{"formula": "Ag2HgSiTe4", "sg": "I-42m", "case": "gap: HSE06, wavelength: 589, thickness: 500", "xc": "r²SCAN", "calculated Kane energy of the transition across the least direct gap [eV]": 3.76}
{"formula": "K2SnP2", "sg": "Ibam", "case": "gap: HSE06, wavelength: 589, thickness: 500", "xc": "r²SCAN+rVV10", "calculated Kane energy of the transition across the least direct gap [eV]": 0.05}
{"formula": "perovskite CaTiO3", "sg": "Pnma", "case": "gap: G0W0, wavelength: 589, thickness: 500", "xc": "r²SCAN", "calculated Kane energy of the transition across the least direct gap [eV]": 0.55}
{"formula": "double perovskite Ba2MnWO6", "sg": "Fm-3m", "case": "gap: HSE06, wavelength: 589, thickness: 500", "xc": "r²SCAN+U", "calculated Kane energy of the transition across the least direct gap [eV]": 0.00}
{"formula": "Ba3Mo2O9", "sg": "R-3c", "case": "gap: HSE06, wavelength: 589, thickness: 500", "xc": "r²SCAN", "calculated Kane energy of the transition across the least direct gap [eV]": 0.02}
{"formula": "Sc2Ti3O9", "sg": "C2/m", "case": "gap: HSE06, wavelength: 589, thickness: 500", "xc": "r²SCAN+rVV10", "calculated Kane energy of the transition across the least direct gap [eV]": 0.00}
{"formula": "Ag3AsSe4", "sg": "Pmn2_1", "case": "gap: HSE06, wavelength: 589, thickness: 500", "xc": "r²SCAN", "calculated Kane energy of the transition across the least direct gap [eV]": 1.01}